C$_{14}$H$_{12}$CoN$_4$O$_2$ in C2/c by r2SCAN+rVV10 => electron mass (along b) 4.4 m_e
MnAg$_2$Br$_6$ in Pnnm by r2SCAN+U+rVV10 => states at the Fermi level per eV per atom of its element (Ag 4d) 0.56, states at the Fermi level per eV per atom of its element (Mn 3d) 0.35, states at the Fermi level per eV per atom of its element (Br 4p) 0.66
AuSc$_2$YO in P4/mmm by r2SCAN => colour CIELAB (L*) 77, colour CIELAB (a*) -5, colour CIELAB (b*) 5, colour CIELAB (C*) 7
SnCu$_2$Zr$_2$SiAs$_2$ in P-4m2 by r2SCAN => mean interband ε2 from 800 to 2500 nm 29
Bi$_3$Au$_3$Sr in P6$_3$/m by r2SCAN+rVV10 => volume 26.8 Å³ per atom
La$_2$GeS$_5$ in P2$_1$/c by r2SCAN => electron density of states mass 2.5 m_e, effective density of conduction states at 300 K 9.8e+19 per cm³, distance to the next conduction band 0.00 eV, hole mass 1.1 m_e, hole density of states mass 1.6 m_e, effective density of valence states at 300 K 5e+19 per cm³
BaSc2Bi2O in P4/mmm by r2SCAN+rVV10 => bulk modulus 59 GPa
Fr2SrF4 in I4/mmm by r2SCAN => hole mass (in the ab plane) 27 m_e, hole mass (along c) 4.3 m_e
In$_2$Rh$_2$Mg in P4/mbm by r2SCAN => reflectance (450 nm) 40 %, reflectance (550 nm) 49 %, reflectance (633 nm) 50 %, reflectance (650 nm) 51 %
IrCoMnNb in Pmmm by r2SCAN => site moments (Mn) 3.78 μB, site moments (Co) 1.71 μB, site moments (Ir) 0.39 μB
α-silver(II) sulfate in C2/c by r2SCAN => electron mass (at 2° from a) 1.3 m_e, electron mass (at 2° from the normal to the ab plane) 14 m_e, electron mass (along b) 20 m_e
Sr2NiSbO6 in C2/m by r2SCAN+U => field gradient Vzz (Sr) -2.11 ×10²¹ V/m², field gradient's asymmetry (Sr) 0.99, quadrupole coupling size (Sr) 15.6 MHz, highest NQR line (Sr) 2.38 MHz, field gradient Vzz (Ni) -2.22 ×10²¹ V/m², field gradient's asymmetry (Ni) 0.01
ScZrMo2C3 in Cm by r2SCAN => interband ε2 (3 eV) 13, interband ε2 (5 eV) 9.8
AuEu in Pnma by r2SCAN => elastic constant (C44) 25.0 GPa, elastic constant (C55) 18.5 GPa, elastic constant (C66) 29.9 GPa
PaSe$_2$I$_2$ in C2/m by r2SCAN+rVV10 => energy above hull 48 meV/atom, cohesive energy 4.13 eV/atom, density 5.92 g/cm³, formation energy with spin-orbit coupling -1.091 eV/atom
Y2NbC2 in C2/c by r2SCAN => plasma frequency 2.33 eV, rms Fermi velocity 2.96 ×10⁵ m/s, resistivity times mean free path 28.7 ×10⁻¹⁶ Ω m², lowest plasma frequency 2.05 eV, highest plasma frequency 2.69 eV, resistivity times mean free path along best axis 21.9 ×10⁻¹⁶ Ω m²
Rh$_9$WTi$_2$ in P4/mmm by r2SCAN => plasma frequency 5.35 eV, rms Fermi velocity 5.33 ×10⁵ m/s, resistivity times mean free path 9.65 ×10⁻¹⁶ Ω m², lowest plasma frequency 5.07 eV, highest plasma frequency 5.48 eV, resistivity times mean free path along best axis 8.97 ×10⁻¹⁶ Ω m²
Cr$_2$BiCaO$_6$ in Pmn2$_1$ by r2SCAN+U => mean Bader basin volume (Ca) 11.1 Å³, mean Bader basin volume (Bi) 15.3 Å³, mean Bader basin volume (Cr) 7.3 Å³, mean Bader basin volume (O) 11.7 Å³
MnNiRh2 in I-4m2 by r2SCAN => resistivity times mean free path along worst axis 20.0 ×10⁻¹⁶ Ω m²
Y2Fe7 in R-3m by r2SCAN => nearest neighbours (Fe–Fe) 2.45 Å, nearest neighbours (Y–Fe) 2.99 Å
Ca5As8 in C2/m by r2SCAN+rVV10 => distance to the next valence band 0.02 eV
CuInHfS3 in Cmcm by r2SCAN => energy of formation -1.10 eV per atom
GdTlSiS$_4$ in P2$_1$ by r2SCAN+rVV10 => distance to the next valence band of its spin 0.05 eV
AuPd$_3$Zr$_2$ in P4mm by r2SCAN => nearest neighbours (Pd–Pd) 2.81 Å, nearest neighbours (Zr–Pd) 2.81 Å, nearest neighbours (Pd–Au) 2.84 Å
C$_7$H$_5$N$_5$ in P2$_1$/m by r2SCAN+rVV10 shifted to the HSE06 gap => onset of direct absorption at 1 per μm 4.48 eV, computed onset above band gap 0.15 eV, onset of direct absorption at 10 per μm 4.52 eV, direct absorption at 589 nm 0.00 per μm, efficiency of an ideal solar cell 0.5 μm thick by direct absorption 0.0 %
Ga$_5$CoSc$_3$ in Amm2 by r2SCAN => volume 16.9 Å³ per atom
Cu$_6$Si in R-3m by r2SCAN => states at the Fermi level per eV per atom of its element (Cu 3d) 0.10, states at the Fermi level per eV per atom of its element (Si 3p) 0.45
CdTl$_2$Cl$_4$ in Pbam by r2SCAN+rVV10 => elastic constant (C11) 40.7 GPa, elastic constant (C12) 19.0 GPa, elastic constant (C13) 18.1 GPa, elastic constant (C22) 30.3 GPa, elastic constant (C23) 13.9 GPa, elastic constant (C33) 34.0 GPa
Sr3PdIn2 in Pnma by r2SCAN => volume 34.0 Å³ per atom
Zr$_5$Sb$_3$ in Pnma by r2SCAN => mean Bader basin volume (Zr) 17.8 Å³, mean Bader basin volume (Sb) 31.2 Å³
InAu$_6$ in P4/mmm by r2SCAN => absorption of a small sphere in water (400 to 700 nm) 27 μm²/μm³, absorption of a small sphere in water (700 to 1350 nm) 2.0 μm²/μm³
Ag$_5$Y$_3$ in P-62m by r2SCAN => volume 22.8 Å³ per atom